C2H8MnN2O4Te2 (P21/c, #14) (pressure: 8 GPa) was studied in r2SCAN+rVV10, where its m_h* (harmonic average over directions) equals 0.715 mₑ and its largest single-site spin moment (m_max) equals 4.227 Bohr magnetons.
SeO2 (P212121) (at 2 GPa) was studied in HSE06+D3 (remark: doubtful), where its m_h* (harmonic average over directions) equals 4.607 mₑ.
C12H6S6 (C2/c, #15) (fixed C12H6Se6 cell) was studied in vdW-DF3-opt1 (remark: doubtful), where its m_h* (harmonic average over directions) equals 4.049 mₑ.
xenon (Fm-3m, #225) (pressure: 4 GPa) was studied in TASK, where its m_h* (harmonic average over directions) equals 0.937 mₑ.
In3BP4 (Amm2) was studied in SCAN+rVV10, where its m_h* (harmonic average over directions) equals 0.134 mₑ.
Within PBEsol, LaLuRb2Te4 (P2/m, #10) is found to have a m_h* (harmonic average over directions) of 0.374 mₑ, a shear modulus (VRH average) of 16.47 GPa, a Young's modulus E in the Hill approximation of 41.48 GPa, a Hill-averaged Poisson ratio of 0.259 and a longitudinal wave speed c_L in a polycrystal of 3.023 km s⁻¹.
Within PBEsol, AlN4PZn2 (I-4, #82) is found to have a m_h* (harmonic average over directions) of 1.143 mₑ, a shear modulus (VRH average) of 109.7 GPa, a Young's modulus E in the Hill approximation of 278.0 GPa, a second-order elastic constant C11 of 292.0 GPa and a second-order elastic constant C12 of 142.3 GPa.
Within r²SCAN, Cd7Se6Te (R3m, #160) is found to have a m_h* (harmonic average over directions) of 0.303 mₑ.
Within r²SCAN, LiNbSe3 (R-3, #148) is found to have a m_h* (harmonic average over directions) of 0.661 mₑ.
Br3OV (Aem2, #39) was studied in rev-vdW-DF2 (remark: doubtful), where its m_h* (harmonic average over directions) equals 1.844 mₑ.
carbon dioxide (P42/mnm, #136) (pressure: 1 GPa) was studied in r2SCAN+D3(BJ) (remark: doubtful: two programs disagree under rVV10), where its m_h* (harmonic average over directions) equals 2.725 mₑ.
Within r²SCAN, ScGa3Al3N7 (Cm) (-3% uniaxial strain along [010]) is found to have a m_h* (harmonic average over directions) of 0.941 mₑ, an energy difference ΔE with respect to the unstrained lattice of 10.03 meV atom⁻¹ and an applied uniaxial stress (σ > 0 for tension) of -9.363 GPa.